DFT results

| Crystal | Symmetry | Case | experiment | Functional | Remark | Result |
|---|---|---|---|---|---|---|
| Ga2AlTe4 | Aem2 | - | - | r²SCAN | - | average DOS within approximately ±0.4 eV of the Fermi level 0.234 states/eV per atom |
| monoclinic Mg$_{8}$TiSi$_{3}$O$_{16}$ | Pm | - | - | revTPSS | - | absorption edge at α = 10 μm⁻¹ 5.311 eV; power reflection coefficient at 589 nm 8.121 %; refractive index at a wavelength of 589 nm 1.797; Im(ñ) at 589 nm 0.000; refractive index at a wavelength of 193 nm 2.256; Im(ñ) at 193 nm 0.458 |
| trigonal W$_{2}$CrTe$_{4}$Se$_{2}$ | P3m1 | - | - | BLYP | doubtful: it includes the strain energy of another functional's geometry | ΔH$_{f}$ -0.1 eV atom⁻¹ |
| Pb5TeSe4 | C2/m | at 3 GPa | - | r²SCAN | - | a-axis lattice constant 14.38 angstrom; length of lattice vector b 4.342 angstrom; lattice constant c 10.63 angstrom; calculated density 8.505 g/cm³; mean nearest-neighbor separation 3.037 angstrom; ⟨d$_{NN}$⟩ (Pb site, 6-fold coordination) 3.070 angstrom |
| tetragonal Ti$_{5}$Zn$_{2}$Al | I4/mmm | - | - | optB88-vdW | doubtful: it includes the strain energy of another functional's geometry | ΔH$_{f}$ -0.3 eV atom⁻¹ |
| ZnO | P3m1 | - | ZnO (P63mc): hole mass 0.59 m_e (overall value) | LDA | - | m$_{h}$* (harmonic average over directions) 0.433 m0 |
| tetragonal VCoGe$_{2}$ | P4/nmm | biaxially strained by -0.5% in the (001) plane | - | HISS | - | computed electronic band gap 0.0 eV |
| orthorhombic chlorine azide | Cmc2$_{1}$ | under 2 GPa | - | r²SCAN | - | m$_{h}$* (harmonic average over directions) 5.956 m0 |
| CsBH2F2 | P-4m2 | Pmm2 order with 0% unlike pairs | - | HSE06 | - | computed electronic band gap 6.8 eV |
| Cs2AgCuTe2 | No. 187 | - | - | PBEsol+D3(BJ)+SOC | doubtful: the gap is so narrow that the bands may be inverted | electron effective mass 0.06 m0 |
| tetragonal Ti$_{2}$Ru$_{2}$Co$_{2}$ZnAl | P$\bar{4}$m2 | - | - | r2SCAN+rVV10 | - | ΔH$_{f}$ -0.5 eV atom⁻¹ |
| tetragonal AgInGa$_{5}$ | P4/mmm | - | - | HSEsol+SOC | - | computed electronic band gap 0.0 eV |
| rhombohedral NaTbS$_{2}$ | R$\bar{3}$m | - | - | PBEsol | - | net spin moment 1.5 μB per atom |
| Y3PSb2 | P-3m1 | -0.75% biaxial strain in the (0001) plane | - | LAK | - | average DOS within approximately ±0.2 eV of the Fermi level 0.133 states/eV per atom |
| monoclinic Ga$_{4}$Al$_{2}$NSb$_{5}$ | Pm | - | - | MACE-MPA-0 (machine-learned potential) | - | average volume per atom 27 Å3/atom |
| orthorhombic B$_{8}$P$_{6}$SbAs | Amm2 | - | - | GLLB-SC | - | m$_{h}$* (harmonic average over directions) 0.282 m0 |
| tetragonal Lu$_{2}$Cu$_{2}$S$_{5}$ | P4$_{2}$/m | - | - | r²SCAN | - | average volume per atom 19 Å3/atom |
| Co7RhNi2 | P3m1 | - | - | mBEEF | - | average DOS within approximately ±0.2 eV of the Fermi level 0.752 states/eV per atom; near-E$_{F}$ spin polarization -56.21 %; maximum site-projected spin moment 1.969 μ_B |
| tetragonal Mn$_{4}$Co$_{3}$Pt | P4/mmm | - | - | PBEsol | - | average DOS within approximately ±0.2 eV of the Fermi level 0.764 states/eV per atom; near-E$_{F}$ spin polarization 76.66 %; maximum site-projected spin moment 3.293 μ_B; orbital moment m$_{orb}$ of the most strongly magnetic element 0.018 μ_B; VRH shear modulus G 104.5 GPa; Young's modulus (Voigt–Reuss–Hill average) 269.2 GPa |
| rhombohedral NiAlAsSe | R3m | using the ZnAlAsSe cell parameters | - | r²SCAN | doubtful | net spin moment 0.4 μB per atom |
| monoclinic Pd$_{5}$P | C2/m | - | - | PBEsol | - | lowest zone-centre optic mode frequency (negative when imaginary) 63.47 cm^-1 |
| monoclinic Sn$_{3}$TiSSe$_{7}$ | Cm | - | - | GW (G₀W₀@r2SCAN) | - | computed direct gap E$_{g}$,dir 1.179 eV |
| β-NiMn | - | biaxially strained by +0.5% in the (001) plane | unstrained NiMn (L1_0, P4/mmm): band gap 0 eV (a metal, no gap) | OFR2 | - | computed electronic band gap 0.0 eV |
| tetragonal TaPd | P4/nmm | uniaxial strain ε = -1% along [100] | - | WC | - | average DOS within approximately ±0.2 eV of the Fermi level 0.561 states/eV per atom; ⟨v$_{F}$⟩ 4.431 10⁵ m/s |